Calculated properties

Formula, Symmetry, Method, Remark, Enthalpy of mixing ΔH_mix from the C2 end members Be2Sn2PAs3 and Be2Pb2PAs3 [meV atom⁻¹]
Be2SnPbPAs3, P1, optB88-vdW, doubtful: it includes the strain energy of another functional's geometry, 1.569